Computed values

crystal, system, theory, "mag. moment on the Si (atomic spheres, 53.76 fs) [μ_B]", "mag. moment on the Si (atomic spheres, 65.36 fs) [μ_B]", "mag. moment on the Si (atomic spheres, 77.36 fs) [μ_B]", "mag. moment on the Si (atomic spheres, 90.86 fs) [μ_B]", "mag. moment on the Si (atomic spheres, 105.86 fs) [μ_B]", "mag. moment on the Si (atomic spheres, 120.86 fs) [μ_B]"
"silicon (100)-(2×1) whose dimers each carry one OH and one hydrogen, with all OH on one side of the row", "recoil ejection of Si from the surface, kick along the outward normal to Si, 4 Si-Si bonds to the surface, 3.26 Å below the highest atom, 1.18 nm² cell at 0 K, one trajectory at 14.11 eV recoil", r2SCAN molecular dynamics, 0.36, 0.43, 0.48, 0.52, 0.56, 0.57